Calculated properties

When an additional Na atom in organosilicate glass (SiCOH) containing one CH3 group for every three Si (+1 charge state, average over supercells) is calculated with PBEsol on r²SCAN geometries (remark: not checked against measurements; the glass is a bond-switching model), the E$_m$ for migration 10 Å away from the lowest-energy site is 0.58 eV.
When an extra Mo atom in porous organosilicate glass (SiCOH) with two methyl groups to three Si (charge 0, mean over cells) is calculated with DD-PBE0 on r²SCAN geometries (remark: not checked against measurements; the glass is a bond-switching model; a saddle is unconfirmed), the E$_m$ for migration 10 Å away from the lowest-energy site is 2.54 eV.
When an excess Rb atom dissolved in fluorosilicate glass (SiOF) at 7% F (+1 charge state, average over supercells) is calculated with PBEsol on r²SCAN geometries (remark: not checked against measurements; the glass is a bond-switching model), the E$_m$ for migration 10 Å away from the lowest-energy site is 1.13 eV.
We ran PBEsol on r²SCAN geometries on amorphous Na$_2$Si$_2$O$_5$ with one added Ag atom (+1 charge state, average over supercells) (remark: not checked against measurements; a learned potential made the glass) and found that its E$_m$ for migration 10 Å away from the lowest-energy site is 1.12 eV.
When amorphous Nb$_2$O$_5$ with one added Li atom (+1 charge state, average over supercells) is calculated with DD-PBE0 on r²SCAN geometries (remark: not checked against measurements; a learned potential made the glass), the E$_m$ for migration 10 Å away from the lowest-energy site is 0.82 eV.
We ran r²SCAN+rVV10 on r²SCAN geometries on amorphous Na$_2$Si$_2$O$_5$ with one added K atom (+1 charge state, average over supercells) (remark: not checked against measurements; a learned potential made the glass) and found that its E$_m$ for migration 10 Å away from the lowest-energy site is 1.07 eV.
When an additional Zn atom in organosilicate glass (SiCOH) containing one CH3 group for every three Si (0 charge state, average over supercells) is calculated with r²SCAN+rVV10 on r²SCAN geometries (remark: not checked against measurements; the glass is a bond-switching model), the E$_m$ for migration 10 Å away from the lowest-energy site is 0.57 eV.
When magnesium interstitial in amorphous SiBCN with 8% hydrogen (0 charge state, average over supercells) is calculated with r²SCAN+rVV10 on r²SCAN geometries (remark: not checked against measurements; the glass is a bond-switching model; the guest binds to a flaw of the glass in some cells), the E$_m$ for migration 10 Å away from the lowest-energy site is 3.10 eV.
When amorphous Si$_3$N$_4$ with one added Be atom (0 charge state, average over supercells) is calculated with PBEsol on r²SCAN geometries (remark: not checked against measurements; a learned potential made the glass; the guest binds to a flaw of the glass in some cells; a lower path may be missing), the E$_m$ for migration 10 Å away from the lowest-energy site is 3.00 eV.
We ran HSE06 on r²SCAN geometries on an interstitial Cd atom in OSG (SiCOH) with two methyl groups per three Si atoms (0 charge state, average over supercells) (remark: not checked against measurements; the glass is a bond-switching model) and found that its E$_m$ for migration 10 Å away from the lowest-energy site is 0.65 eV.
We ran PBEsol on r²SCAN geometries on amorphous TiO$_2$ with one added Co atom (+3 charge state, average over supercells) (remark: not checked against measurements; a learned potential made the glass; an electronic state is unsure) and found that its E$_m$ for migration 10 Å away from the lowest-energy site is 2.03 eV.
We ran PBEsol on r²SCAN geometries on amorphous Si$_4$O$_5$N$_2$ with one added In atom (+1 charge state, average over supercells) (remark: not checked against measurements; a learned potential made the glass) and found that its E$_m$ for migration 10 Å away from the lowest-energy site is 2.08 eV.
We ran r²SCAN+rVV10 on r²SCAN geometries on cobalt interstitial in amorphous SiOCN with 11% hydrogen (0 charge state, average over supercells) (remark: not checked against measurements; the glass is a bond-switching model; a lower path may be missing) and found that its E$_m$ for migration 10 Å away from the lowest-energy site is 2.40 eV.
When an additional Cu atom in organosilicate glass (SiCOH) containing one CH3 group for every three Si (+1 charge state, average over supercells) is calculated with r²SCAN+rVV10 on r²SCAN geometries (remark: not checked against measurements; the glass is a bond-switching model), the E$_m$ for migration 10 Å away from the lowest-energy site is 0.75 eV.
We ran PBEsol on r²SCAN geometries on an extra Li atom in porous organosilicate glass (SiCOH) with two methyl groups to three Si (charge 0, mean over cells) (remark: not checked against measurements; the glass is a bond-switching model) and found that its E$_m$ for migration 10 Å away from the lowest-energy site is 0.40 eV.
When an extra Ag atom in amorphous As2Se3 (charge 0, mean over cells) is calculated with r²SCAN+rVV10 on r²SCAN geometries (remark: not checked against measurements; a learned potential made the glass; charge or spin leaves the guest in some cells; the guest binds to a flaw of the glass in some cells), the E$_m$ for migration 10 Å away from the lowest-energy site is 0.60 eV.